Relaxed structures from a DFT study of interstitial O near the interface of SiO2 on Si(001) under 1.5% biaxial tension

They can include metastable forms and reference structures, such as a clean host or a free molecule. Learned potentials proposed many of the starting structures, and made any amorphous part.

A periodic cell (H6O70Si133, charge -1, net moment 1 μB), relaxed in r2SCAN:
209
Lattice="11.0519 0 0 0 11.0519 0 0.5807 0.1501 29.684" pbc="T T T"
O 2.869 8.31 0.164
O 8.461 2.733 0.261
Si 4.482 4.165 0.619
Si 1.711 7.203 0.594
Si 3.998 9.443 0.612
Si 1.321 1.267 0.689
Si 7.596 7.489 0.742
Si 9.308 9.232 0.707
Si 7.37 1.591 0.758
Si 9.579 3.809 0.844
Si 2.89 5.493 1.824
Si 2.877 0.012 1.95
Si 8.452 5.591 1.941
Si 0.106 8.316 1.937
Si 5.683 8.322 1.9
Si 5.769 2.804 2.03
Si 0.064 2.629 2.143
Si 8.438 10.998 2.051
Si 4.307 6.863 3.224
Si 4.3 1.393 3.284
Si 1.524 4.133 3.269
Si 9.87 6.878 3.331
Si 1.482 9.694 3.313
Si 7.088 4.22 3.361
Si 6.962 9.701 3.355
Si 9.788 1.269 3.472
Si 2.908 2.768 4.634
Si 2.906 8.265 4.585
Si 8.414 8.28 4.631
Si 5.629 0.028 4.701
Si 8.428 2.767 4.697
Si 0.176 5.499 4.673
Si 5.65 5.543 4.674
Si 0.15 10.997 4.764
Si 1.531 1.385 6.019
Si 7.027 1.402 6.035
Si 4.276 4.147 6.007
Si 9.834 4.126 6.025
Si 1.548 6.901 5.994
Si 7.042 6.918 6.012
Si 9.78 9.627 6.043
Si 4.249 9.655 5.992
Si 8.429 5.514 7.341
Si 0.147 2.747 7.38
Si 5.651 2.777 7.366
Si 2.907 5.526 7.366
Si 5.648 8.299 7.353
Si 11.188 8.253 7.35
Si 2.888 11.04 7.353
Si 8.412 11.051 7.368
Si 4.266 1.385 8.684
Si 9.799 1.371 8.729
Si 1.528 4.132 8.713
Si 7.049 4.147 8.707
Si 4.285 6.913 8.722
Si 9.812 6.877 8.696
Si 1.497 9.657 8.695
Si 7.015 9.684 8.713
Si 11.186 5.496 10.046
Si 8.41 8.264 10.011
Si 5.625 11.085 10.044
Si 2.915 2.755 10.058
Si 8.411 2.765 10.073
Si 5.68 5.527 10.057
Si 2.88 8.299 10.057
Si 11.182 11.026 10.061
Si 1.536 1.36 11.39
Si 6.979 1.412 11.414
Si 4.308 4.143 11.408
Si 9.811 4.141 11.421
Si 1.515 6.87 11.386
Si 7.058 6.906 11.409
Si 9.769 9.626 11.366
Si 4.243 9.723 11.396
Si 11.216 2.735 12.711
Si 2.941 5.526 12.739
Si 11.123 8.201 12.698
Si 5.645 8.332 12.672
Si 8.336 11 12.659
Si 5.647 2.811 12.845
Si 8.436 5.526 12.79
Si 2.883 11.075 12.817
Si 9.737 1.324 13.907
Si 4.318 6.986 14.048
Si 1.441 9.566 13.994
Si 1.572 4.111 14.057
Si 6.982 9.659 14.079
Si 4.263 1.432 14.226
Si 7.062 4.215 14.207
Si 9.8 6.883 14.185
Si 11.024 10.903 15.222
Si 8.511 2.705 15.368
Si 11.26 5.444 15.427
Si 2.839 8.276 15.376
Si 5.814 5.844 15.489
Si 8.356 8.307 15.462
Si 5.665 11.056 15.49
Si 3.076 3.027 15.58
O 1.041 0.879 15.925
Si 10.272 3.67 16.618
Si 7.375 1.151 16.732
Si 4.246 4.703 16.694
Si 1.785 6.634 16.738
Si 4.079 9.757 16.692
Si 9.505 9.89 16.713
O 2.345 2.624 17.044
Si 0.831 2.016 17.063
Si 6.994 7.23 17.061
O 8.459 11.063 17.234
O 3.022 5.673 17.251
H 3.172 10.7 17.408
O 5.064 4.033 17.931
O 6.828 2.03 17.991
H 9.884 4.063 17.987
O 0.999 7.264 18.017
O 10.108 9.096 18.012
Si 5.476 8.675 18.179
O 11.409 1.223 18.387
Si 6.402 3.459 18.642
O 7.642 4.51 18.56
O 9.615 6.546 18.746
Si 10.697 7.765 18.758
Si 8.035 6.076 18.935
O 6.092 9.981 18.989
O 4.866 7.668 19.317
Si 11.139 1.23 19.984
O 5.97 3.168 20.15
O 11.135 8.252 20.233
O 9.537 1.209 20.302
O 4.809 0.813 20.513
O 0.785 2.579 20.512
O 7.666 6.287 20.468
Si 5.778 10.571 20.48
O 0.691 10.89 20.579
O 3.382 2.966 20.783
Si 4.707 7.804 20.943
Si 4.857 2.364 21.001
O 1.749 5.013 21.12
O 7.188 11.077 21.068
Si 11.043 9.55 21.205
Si 1.917 3.393 21.338
O 3.169 7.376 21.26
O 5.038 9.372 21.291
Si 8.737 0.278 21.385
O 9.471 9.889 21.415
O 5.691 6.871 21.772
Si 2.429 6.168 22.053
Si 7.188 6.251 22.117
O 7.08 4.627 22.441
O 5.369 2.53 22.524
O 8.667 6.926 22.645
O 0.689 9.228 22.608
O 8.852 1.008 22.809
O 1.673 2.931 22.863
O 3.579 5.356 22.858
O 1.368 6.765 23.108
Si 6.328 3.545 23.373
H 2.086 3.419 23.585
O 7.059 6.878 23.834
Si 0.67 8.083 23.763
O 7.32 2.587 24.237
Si 8.223 1.24 24.273
O 10.273 7.765 24.302
O 5.375 4.328 24.43
Si 4.028 5.198 24.389
Si 8.694 7.23 24.382
O 7.36 10.968 24.691
O 2.792 4.349 25.045
O 1.563 8.635 24.994
O 4.201 6.646 25.07
O 9.493 1.498 25.254
O 8.944 5.827 25.256
O 8.211 8.521 25.381
O 5.64 8.925 25.485
Si 7.102 9.653 25.641
H 2.979 10.653 25.569
O 0.841 2.728 25.874
Si 4.743 7.736 26.139
Si 2.308 9.481 26.141
Si 2.116 3.622 26.317
Si 10.395 2.26 26.351
Si 9.186 5.215 26.707
O 9.617 3.632 26.76
O 3.44 8.478 26.788
O 3.257 2.686 26.984
O 5.491 4.16 27.13
O 7.083 10.32 27.148
O 5.597 6.865 27.235
O 1.697 4.788 27.346
O 1.24 10.039 27.252
O 5.477 1.446 27.449
O 10.389 6.059 27.447
O 10.645 1.147 27.529
O 7.81 5.361 27.567
Si 4.704 2.849 27.683
Si 6.22 5.468 27.784
Si 6.279 0.221 28.168
Si 11.298 10.874 28.219
Si 0.637 5.568 28.273
O 10.166 9.865 28.827
O 1.455 6.783 28.978
H 7.889 7.394 28.994
O 5.22 10.345 28.99
O 7.338 0.942 29.161
O 4.502 3.162 29.27
H 2.444 2.336 29.367
O 11.149 4.502 29.359
O 5.926 5.386 29.395
O 1.034 0.288 29.559

A periodic cell (H6O70Si133, charge -2), relaxed in r2SCAN:
209
Lattice="11.0519 0 0 0 11.0519 0 0.5807 0.1501 29.684" pbc="T T T"
O 2.88 8.309 0.176
O 8.475 2.729 0.269
Si 4.492 4.169 0.597
Si 1.723 7.198 0.591
Si 4.01 9.443 0.609
Si 1.323 1.257 0.687
Si 7.378 1.584 0.746
Si 7.602 7.482 0.742
Si 9.316 9.223 0.709
Si 9.594 3.804 0.849
Si 2.903 5.489 1.823
Si 8.459 5.585 1.943
Si 0.115 8.309 1.939
Si 5.691 8.319 1.902
Si 5.775 2.803 2.016
Si 8.444 10.994 2.049
Si 2.884 11.06 1.951
Si 0.073 2.621 2.15
Si 4.313 6.86 3.226
Si 4.308 1.394 3.281
Si 1.534 4.131 3.269
Si 9.877 6.874 3.334
Si 1.488 9.69 3.315
Si 7.092 4.213 3.359
Si 6.969 9.699 3.356
Si 9.793 1.263 3.475
Si 2.915 2.766 4.636
Si 2.912 8.263 4.589
Si 8.42 8.277 4.635
Si 5.634 0.027 4.702
Si 8.433 2.763 4.699
Si 0.183 5.496 4.677
Si 5.656 5.539 4.676
Si 0.155 10.993 4.769
Si 1.535 1.384 6.023
Si 7.031 1.401 6.04
Si 4.282 4.146 6.012
Si 9.838 4.124 6.029
Si 1.553 6.899 6
Si 7.046 6.917 6.016
Si 9.785 9.625 6.05
Si 4.254 9.655 5.996
Si 8.434 5.513 7.347
Si 0.151 2.746 7.386
Si 5.655 2.777 7.373
Si 2.912 5.525 7.374
Si 5.653 8.299 7.36
Si 11.192 8.251 7.359
Si 2.891 11.04 7.359
Si 8.416 11.05 7.376
Si 4.268 1.386 8.692
Si 9.802 1.371 8.738
Si 1.53 4.132 8.723
Si 7.052 4.149 8.715
Si 4.288 6.914 8.731
Si 9.814 6.877 8.706
Si 1.5 9.658 8.703
Si 7.018 9.684 8.723
Si 8.413 8.265 10.023
Si 2.918 2.756 10.069
Si 8.414 2.767 10.084
Si 5.683 5.528 10.069
Si 11.188 5.497 10.058
Si 2.882 8.3 10.068
Si 11.185 11.026 10.072
Si 5.627 11.087 10.054
Si 1.538 1.362 11.403
Si 6.98 1.416 11.426
Si 4.31 4.144 11.422
Si 9.812 4.143 11.434
Si 1.516 6.873 11.399
Si 7.058 6.909 11.423
Si 9.771 9.628 11.38
Si 4.245 9.725 11.408
Si 11.217 2.737 12.724
Si 11.125 8.204 12.715
Si 5.644 8.337 12.687
Si 8.335 11.004 12.671
Si 2.943 5.529 12.752
Si 8.438 5.529 12.806
Si 2.885 11.078 12.833
Si 5.65 2.814 12.862
Si 9.737 1.328 13.921
Si 1.445 9.569 14.013
Si 1.573 4.115 14.071
Si 4.319 6.989 14.065
Si 6.983 9.664 14.095
Si 4.266 1.433 14.245
Si 7.062 4.224 14.228
Si 9.799 6.889 14.204
Si 11.023 10.907 15.238
Si 8.514 2.711 15.384
Si 11.26 5.445 15.442
Si 2.842 8.279 15.397
Si 5.821 5.864 15.51
Si 8.348 8.308 15.482
Si 5.664 11.056 15.514
Si 3.079 3.034 15.596
O 1.037 0.89 15.934
Si 10.274 3.674 16.64
Si 4.252 4.712 16.708
Si 4.085 9.751 16.725
Si 9.504 9.89 16.728
Si 7.376 1.16 16.752
Si 1.781 6.638 16.76
Si 0.833 2.015 17.088
O 2.347 2.628 17.055
Si 7.007 7.231 17.099
O 8.465 11.071 17.24
O 3.022 5.677 17.261
H 3.164 10.705 17.407
O 5.079 4.04 17.93
O 6.84 2.049 18.001
H 9.879 4.08 18.002
O 0.987 7.26 18.03
O 10.108 9.092 18.015
Si 5.495 8.683 18.223
O 0.364 1.212 18.403
O 7.661 4.528 18.557
Si 6.422 3.485 18.659
O 9.609 6.555 18.784
Si 10.689 7.768 18.791
Si 8.025 6.09 19.026
O 6.104 10.015 18.988
O 4.909 7.686 19.371
Si 11.149 1.253 20.01
O 5.982 3.197 20.158
O 11.157 8.288 20.238
O 9.546 1.263 20.32
O 4.799 0.858 20.475
O 0.813 2.613 20.484
O 7.582 6.308 20.507
Si 5.776 10.623 20.477
O 0.683 10.917 20.625
O 3.396 3.013 20.79
Si 4.866 2.396 21.008
Si 4.751 7.845 21.008
O 7.18 0.106 21.054
O 1.764 5.059 21.106
Si 11.016 9.567 21.232
Si 1.926 3.441 21.332
O 3.2 7.412 21.281
O 5.028 9.441 21.292
Si 8.733 0.317 21.386
O 9.44 9.919 21.365
O 5.732 6.993 21.898
Si 2.439 6.208 22.061
Si 7.219 6.334 22.353
O 5.389 2.52 22.525
O 7.05 4.649 22.46
O 8.757 6.95 22.612
O 0.619 9.238 22.647
O 8.862 1.01 22.826
O 1.656 2.968 22.848
O 3.58 5.37 22.855
O 1.371 6.793 23.106
Si 6.326 3.563 23.385
H 2.047 3.458 23.581
Si 0.618 8.071 23.795
O 6.997 6.721 24.025
Si 8.21 1.247 24.283
O 7.319 2.596 24.251
Si 8.628 7.165 24.309
Si 4.019 5.193 24.387
O 10.263 7.731 24.388
O 5.317 4.261 24.452
O 7.337 10.985 24.692
O 2.754 4.351 25.025
O 1.563 8.645 24.991
O 4.151 6.624 25.104
O 9.014 5.773 25.245
O 9.478 1.496 25.279
O 8.201 8.524 25.338
O 5.614 8.951 25.48
Si 7.101 9.637 25.61
H 2.981 10.656 25.587
O 0.84 2.707 25.879
Si 4.755 7.73 26.114
Si 2.318 9.467 26.138
Si 2.109 3.618 26.302
Si 10.392 2.251 26.365
Si 9.201 5.208 26.699
O 9.639 3.62 26.819
O 3.452 8.473 26.791
O 3.263 2.694 26.972
O 5.505 4.161 27.131
O 7.085 10.311 27.136
O 5.604 6.874 27.234
O 1.261 10.023 27.274
O 1.693 4.772 27.35
O 10.654 1.132 27.542
O 5.48 1.446 27.453
O 10.382 6.052 27.497
O 7.825 5.362 27.57
Si 4.709 2.854 27.667
Si 6.236 5.479 27.761
Si 6.291 0.215 28.148
Si 11.309 10.859 28.219
Si 0.644 5.559 28.278
O 10.174 9.851 28.835
O 1.474 6.773 28.983
H 7.896 7.385 28.996
O 5.235 10.351 28.999
O 7.351 0.937 29.151
O 4.499 3.166 29.261
H 2.45 2.321 29.364
O 11.193 4.499 29.397
O 5.934 5.392 29.384
O 1.029 0.274 29.578

A periodic cell (H6O70Si133, charge -2), relaxed in r2SCAN:
209
Lattice="11.0519 0 0 0 11.0519 0 0.5807 0.1501 29.684" pbc="T T T"
O 2.794 8.411 0.156
O 8.424 2.84 0.265
Si 4.463 4.339 0.63
Si 1.638 7.307 0.585
Si 3.9 9.578 0.614
Si 1.338 1.326 0.728
Si 7.579 7.583 0.718
Si 9.288 9.341 0.689
Si 7.291 1.725 0.753
Si 9.559 3.898 0.824
Si 2.841 5.605 1.831
Si 5.644 8.423 1.845
Si 8.443 5.684 1.941
Si 2.829 0.068 2.048
Si 8.388 0.054 2.019
Si 0.064 8.415 1.96
Si 11.085 2.698 2.129
Si 5.745 2.953 2.056
Si 4.29 6.961 3.214
Si 4.293 1.485 3.298
Si 1.506 4.196 3.266
Si 9.857 6.951 3.345
Si 6.942 9.769 3.328
Si 7.089 4.315 3.39
Si 1.442 9.754 3.377
Si 9.756 1.339 3.464
Si 2.892 2.835 4.647
Si 2.896 8.326 4.614
Si 8.391 8.348 4.633
Si 5.626 0.094 4.699
Si 8.417 2.832 4.713
Si 0.165 5.556 4.681
Si 5.632 5.629 4.681
Si 0.107 11.069 4.789
Si 1.523 1.438 6.032
Si 7.029 1.447 6.049
Si 4.276 4.203 6.016
Si 9.837 4.174 6.042
Si 1.551 6.939 6.013
Si 7.036 6.979 6.027
Si 4.256 9.713 6.006
Si 9.762 9.675 6.063
Si 8.407 0.037 7.396
Si 0.15 2.789 7.404
Si 5.649 2.816 7.376
Si 2.91 5.562 7.391
Si 8.427 5.557 7.352
Si 5.654 8.348 7.378
Si 11.185 8.291 7.362
Si 2.887 11.086 7.367
Si 4.277 1.413 8.705
Si 1.544 4.154 8.742
Si 7.062 4.17 8.719
Si 4.3 6.939 8.742
Si 9.823 6.901 8.714
Si 1.51 9.681 8.708
Si 7.032 9.709 8.75
Si 9.815 1.393 8.75
Si 8.434 8.279 10.047
Si 2.934 2.772 10.092
Si 8.427 2.78 10.089
Si 5.696 5.538 10.078
Si 11.198 5.513 10.069
Si 2.894 8.316 10.074
Si 11.202 11.04 10.084
Si 5.634 11.1 10.07
Si 1.569 1.354 11.42
Si 7.006 1.414 11.43
Si 4.338 4.149 11.446
Si 9.838 4.137 11.443
Si 1.544 6.874 11.405
Si 7.084 6.899 11.433
Si 9.816 9.625 11.405
Si 4.269 9.716 11.425
Si 11.248 2.725 12.736
Si 11.185 8.195 12.748
Si 5.665 8.307 12.7
Si 8.362 10.993 12.674
Si 2.966 5.533 12.772
Si 8.465 5.511 12.815
Si 5.683 2.794 12.875
Si 2.914 11.057 12.853
Si 9.778 1.295 13.924
Si 1.62 4.092 14.083
Si 4.348 6.97 14.108
Si 1.529 9.527 14.073
Si 7.024 9.624 14.084
Si 7.106 4.184 14.24
Si 9.852 6.851 14.201
Si 4.314 1.389 14.256
Si 11.074 10.869 15.237
Si 8.568 2.673 15.396
Si 11.313 5.421 15.46
Si 5.836 5.79 15.524
Si 2.958 8.287 15.517
Si 8.406 8.271 15.458
Si 5.721 10.997 15.513
Si 3.145 2.998 15.594
O 1.096 0.878 15.884
Si 10.334 3.629 16.645
Si 7.428 1.086 16.715
Si 9.556 9.836 16.728
Si 4.293 4.645 16.771
Si 1.847 6.602 16.784
Si 4.26 9.736 16.901
Si 7.021 7.193 17.031
Si 0.903 1.975 17.062
O 2.411 2.586 17.05
O 8.505 11.003 17.242
O 3.047 5.6 17.291
H 3.316 10.714 17.515
O 6.788 1.924 17.94
O 5.056 3.958 18.033
H 9.936 3.983 18.021
O 10.138 8.996 18.008
O 1.042 7.197 18.068
O 0.476 1.133 18.36
Si 5.625 8.562 18.44
O 7.624 4.351 18.585
O 9.644 6.395 18.622
Si 6.378 3.29 18.703
Si 10.69 7.645 18.743
Si 8.062 5.933 18.759
O 4.863 7.353 19.253
O 6.346 9.513 19.531
Si 11.245 1.015 19.949
O 9.662 1.074 20.243
O 5.993 2.856 20.187
O 7.698 6.25 20.295
O 10.99 8.046 20.271
O 0.753 10.619 20.431
O 0.911 2.265 20.629
O 3.483 2.691 20.827
O 7.302 0.153 20.945
Si 4.546 7.563 20.857
O 4.901 0.469 20.993
O 3.067 6.935 21.068
Si 5.924 10.193 21.105
Si 4.944 2.059 21.151
O 4.573 9.112 21.199
Si 11.056 9.39 21.189
O 1.711 4.638 21.318
Si 8.809 0.251 21.373
Si 2.041 3.037 21.468
O 9.544 9.845 21.526
O 5.64 6.736 21.748
Si 7.096 6.048 21.783
Si 2.449 5.857 22.083
O 6.998 4.501 22.249
O 0.827 9.05 22.528
O 6.478 9.616 22.629
O 5.367 2.461 22.666
O 8.998 1.039 22.776
O 8.136 6.724 22.799
O 3.677 5.164 22.87
O 1.899 2.52 22.99
O 1.516 6.591 23.175
Si 6.364 3.512 23.371
H 2.33 3.022 23.69
Si 0.784 7.937 23.697
O 10.332 7.521 24.017
Si 8.296 1.274 24.211
O 7.484 2.686 24.181
Si 8.78 7.192 24.195
Si 6.817 9.573 24.209
O 5.543 4.416 24.446
Si 4.11 5.16 24.419
O 8.019 8.539 24.615
O 7.329 11.087 24.582
O 4.189 6.648 25.016
O 1.446 8.537 25.035
O 5.543 8.935 25.032
O 2.909 4.281 25.089
O 9.534 1.508 25.242
O 8.721 5.951 25.265
H 2.799 10.672 25.288
O 0.801 2.849 25.859
Si 4.774 7.858 25.956
Si 2.264 9.528 26.031
Si 10.373 2.329 26.333
Si 2.074 3.719 26.349
O 3.496 8.626 26.633
O 9.55 3.708 26.681
Si 9.065 5.272 26.695
O 5.275 4.349 27.13
O 5.643 7.027 27.084
O 3.102 2.799 27.18
O 1.601 4.987 27.232
O 1.25 10.126 27.176
O 6.88 10.323 27.291
O 5.402 1.622 27.434
O 10.268 6.141 27.411
O 10.671 1.254 27.537
O 7.699 5.358 27.561
Si 4.618 2.973 27.736
Si 6.112 5.616 27.737
Si 6.17 0.319 28.152
Si 11.599 5.684 28.228
Si 11.341 10.964 28.185
O 10.236 9.948 28.826
O 1.35 6.888 28.977
H 7.909 7.439 28.975
O 4.959 10.692 29.106
O 7.154 1.159 29.211
O 4.511 3.299 29.332
O 11.101 4.579 29.3
O 5.819 5.593 29.357
O 1.13 0.374 29.494
H 2.54 2.443 29.512

A periodic cell (H6O70Si133), relaxed in r2SCAN:
209
Lattice="11.0519 0 0 0 11.0519 0 0.5807 0.1501 29.684" pbc="T T T"
O 2.823 8.357 0.18
O 8.437 2.79 0.302
Si 1.664 7.252 0.619
Si 1.314 1.265 0.717
Si 4.473 4.244 0.688
Si 9.275 9.27 0.737
Si 3.94 9.484 0.671
Si 7.578 7.518 0.764
Si 7.339 1.681 0.855
Si 9.576 3.855 0.866
Si 2.869 5.56 1.857
Si 5.662 8.359 1.911
Si 2.85 0.04 2.021
Si 8.447 5.63 1.97
Si 0.075 8.36 1.972
Si 0.063 2.659 2.146
Si 5.74 2.872 2.107
Si 8.418 11.043 2.077
Si 4.288 1.423 3.331
Si 1.521 4.159 3.283
Si 4.294 6.911 3.253
Si 7.087 4.272 3.407
Si 9.861 6.908 3.361
Si 1.456 9.719 3.361
Si 6.949 9.729 3.371
Si 9.786 1.305 3.487
Si 2.895 8.295 4.618
Si 5.623 0.048 4.727
Si 2.895 2.797 4.662
Si 8.424 2.794 4.717
Si 0.172 5.519 4.689
Si 5.639 5.586 4.703
Si 8.401 8.306 4.651
Si 0.131 11.029 4.793
Si 1.525 1.407 6.041
Si 9.835 4.144 6.042
Si 4.275 4.169 6.024
Si 1.547 6.913 6.012
Si 7.038 6.946 6.036
Si 4.246 9.675 6.016
Si 7.029 1.419 6.05
Si 9.77 9.646 6.061
Si 8.427 5.529 7.35
Si 5.65 2.791 7.374
Si 11.196 2.761 7.397
Si 2.906 5.538 7.382
Si 5.647 8.317 7.374
Si 11.184 8.266 7.357
Si 2.884 11.057 7.368
Si 8.408 11.064 7.385
Si 4.271 1.393 8.692
Si 9.803 1.375 8.738
Si 1.534 4.136 8.723
Si 7.055 4.152 8.71
Si 4.29 6.917 8.732
Si 9.816 6.883 8.701
Si 1.499 9.662 8.699
Si 7.02 9.691 8.728
Si 11.19 5.497 10.046
Si 8.418 8.265 10.015
Si 5.63 11.088 10.049
Si 2.92 2.755 10.064
Si 8.415 2.765 10.073
Si 5.685 5.522 10.059
Si 2.885 8.3 10.055
Si 11.188 11.026 10.064
Si 1.547 1.351 11.39
Si 6.992 1.405 11.412
Si 4.321 4.131 11.409
Si 9.823 4.131 11.413
Si 1.528 6.863 11.376
Si 7.071 6.894 11.402
Si 9.783 9.62 11.367
Si 4.253 9.716 11.391
Si 11.224 2.723 12.704
Si 2.948 5.513 12.726
Si 11.147 8.191 12.688
Si 5.656 8.316 12.653
Si 8.352 10.995 12.654
Si 5.658 2.787 12.842
Si 8.45 5.507 12.777
Si 2.895 11.061 12.812
Si 9.758 1.308 13.909
Si 1.589 4.09 14.042
Si 4.33 6.968 14.025
Si 1.467 9.547 13.989
Si 6.995 9.64 14.051
Si 4.278 1.399 14.224
Si 7.084 4.182 14.188
Si 9.833 6.856 14.155
Si 11.052 10.88 15.212
Si 8.522 2.679 15.371
Si 11.282 5.421 15.411
Si 5.818 5.798 15.442
Si 2.869 8.255 15.369
Si 8.397 8.291 15.402
Si 5.677 11.008 15.482
Si 3.091 2.998 15.561
O 1.075 0.827 15.947
Si 10.3 3.64 16.595
Si 7.388 1.094 16.705
Si 4.262 4.666 16.669
Si 1.822 6.603 16.707
Si 4.124 9.694 16.723
Si 9.529 9.856 16.682
Si 0.857 1.995 17.048
O 2.368 2.606 17.035
Si 7.03 7.188 16.955
O 3.054 5.647 17.24
O 8.482 11.019 17.22
H 3.236 10.625 17.478
O 5.067 3.979 17.911
O 6.802 1.928 17.981
H 9.96 4.016 17.983
O 1.053 7.242 17.997
O 10.127 9.052 17.985
Si 5.574 8.605 18.173
O 0.368 1.242 18.392
O 7.665 4.402 18.426
Si 6.405 3.377 18.587
Si 8.095 5.97 18.709
O 9.665 6.477 18.652
Si 10.73 7.718 18.698
O 6.196 9.907 18.989
O 5.069 7.571 19.355
Si 11.168 1.202 19.983
O 6.003 3.125 20.122
O 11.136 8.178 20.198
O 9.576 1.176 20.345
O 7.71 6.136 20.273
O 4.86 0.747 20.452
Si 5.855 10.526 20.457
O 0.72 10.835 20.523
O 0.809 2.534 20.564
O 3.413 2.896 20.721
Si 4.885 2.293 20.947
Si 4.854 7.763 20.958
Si 11.08 9.496 21.14
O 7.234 11.058 21.088
O 1.842 4.96 21.157
O 3.33 7.293 21.248
Si 1.98 3.328 21.345
O 5.128 9.332 21.298
Si 8.788 0.219 21.407
O 9.513 9.823 21.404
Si 7.232 6.001 21.802
O 5.875 6.885 21.866
Si 2.579 6.102 22.048
O 6.983 4.497 22.342
O 5.334 2.43 22.502
O 0.768 9.174 22.53
O 8.426 6.572 22.732
O 8.916 0.889 22.861
O 1.797 2.867 22.878
O 3.728 5.307 22.866
O 1.568 6.752 23.123
Si 6.288 3.433 23.348
H 2.21 3.368 23.59
Si 0.825 8.066 23.696
O 7.354 2.544 24.174
Si 8.98 6.913 24.198
O 10.409 7.606 24.151
Si 8.257 1.204 24.291
O 5.432 4.261 24.449
Si 4.107 5.179 24.424
O 7.839 8.015 24.651
O 7.342 10.981 24.75
O 1.548 8.695 24.977
O 2.825 4.388 25.057
O 4.348 6.64 25.071
O 9.02 5.626 25.181
O 9.498 1.498 25.288
O 5.6 9.009 25.598
H 2.996 10.659 25.639
Si 6.991 9.822 25.832
O 0.799 2.813 25.861
O 8.202 8.682 25.925
Si 4.738 7.756 26.194
Si 2.291 9.489 26.173
Si 2.07 3.707 26.32
Si 10.399 2.26 26.388
Si 9.165 5.16 26.73
O 3.378 8.423 26.784
O 9.577 3.59 26.852
O 3.161 2.77 27.049
O 5.365 4.274 27.161
O 1.64 4.911 27.294
O 5.576 6.942 27.328
O 1.212 10.014 27.272
O 6.989 10.531 27.275
O 10.323 6.079 27.433
O 10.693 1.154 27.546
O 5.374 1.572 27.524
O 7.747 5.387 27.466
Si 4.597 2.967 27.756
Si 6.183 5.522 27.829
Si 6.15 0.381 28.304
Si 0.588 5.631 28.28
Si 11.298 10.868 28.258
O 10.138 9.887 28.846
O 1.39 6.843 28.998
H 7.898 7.409 29.011
O 5.099 10.454 29.054
O 7.214 1.081 29.279
O 4.419 3.284 29.335
O 11.118 4.536 29.343
H 2.443 2.295 29.369
O 5.981 5.404 29.442
O 1.042 0.263 29.593
